First-principles data

| crystal | space group | case | theory | remark | result |
|---|---|---|---|---|---|
| gaseous MnS2 | - | name: manganese disulfide | ωB97X-D3(BJ) | - | Mn-S distance (center to ligand) 2.201 Å; S-Mn-S angle 180 degrees |
| amorphous InGaZnO₄ | - | O atom (of a hydroxyl; neighbours Zn at 2.04 Å (which has 5 O), Ga at 2.17 Å (6 O), In at 2.32 Å (6 O); H at 0.986 Å; 0.99 Å from the defect) at interstitial H (charge +1; as a hydroxyl; nearest metals Zn at 2.2 Å, In at 2.6 Å, Ga at 2.7 Å, In at 2.8 Å and Ga at 2.9 Å), broadening width 1 eV, energies corrected to reproduce the experimental peak in ZnO | r2SCAN with a full core hole | such values missed their lab check; a learned potential made the glass | onset of the O K-edge absorption (where the cross-section reaches 0.25 Mb) 533.64 eV; centroid of the O K-edge absorption (over 528 to 548 eV) 539.13 eV; peak energy of the O K-edge absorption (1st of 2 peaks) 536.9 eV; peak energy of the O K-edge absorption (2nd of 2 peaks) 539.8 eV |
| the reaction Ti(CH3)* → Ti* + CH3* on Al-terminated Al3Ti(110) | - | - | RPBE//rev-vdW-DF2 | this method puts whole depositions too far uphill | reaction energy (each species adsorbed separately) 0.47 eV |
| amorphous MoO₃ slab with a surface OH density of 4.1 per nm², modeling the native oxide on molybdenum | - | reaction SiMe3(NMe2) → SiMe3* + NMe2* (SiMe3(NMe2) = (dimethylamino)trimethylsilane), lateral cell area: 1.46 nm² | HSE06-D3(BJ)//r2SCAN+rVV10 | not checked against measurements; one patch of a glass that a learned potential made | reaction energy (from the separated reactants to the adsorbed products) -1.32 eV |
| HfCl4 adsorbed on fluorinated monoclinic ZrO2(001), with 7.5 bridging F per nm² | - | coverage 0.93 per nm², intact | r2SCAN+rVV10 | - | deformation energy of the surface 0.90 eV; deformation energy of the adsorbate 1.39 eV; interaction energy of the deformed adsorbate and surface -4.71 eV; nonlocal dispersion term of the adsorption energy -0.56 eV; zero-point energy change on adsorption 0.03 eV; highest harmonic wavenumber of the adsorbate 390 cm-1 |
| Lu5Si3C | P63/mcm | r2SCAN structure | HSE06 | - | ballistic conductance per area (across the (0001) plane) 0.391 ×10¹⁵ S/m²; ballistic conductance per area (across the (10-10) plane) 0.171 ×10¹⁵ S/m²; ballistic conductance per area (across the (11-20) plane) 0.170 ×10¹⁵ S/m²; ballistic conductance per area (across the (10-11) plane) 0.321 ×10¹⁵ S/m² |
| clean Y₂O₃(111), bixbyite (D5_3) structure | - | reaction Y* + Hacac(g) → Y(acac)* + H* (on O) at a top Y atom (originally bonded to 5 O), lateral cell area of 1.94 nm² | HSE06-D3(BJ)//r2SCAN+rVV10 | not checked against measurements; a state may be metastable | reaction energy of the ligand's uptake -3.21 eV |
| the gas-phase dissociation AlH2Me → AlH2 + CH3 | - | - | r2SCAN-D4//ωB97X-D3(BJ) | not checked against measurements | bond dissociation energy at 0 K 3.22 eV |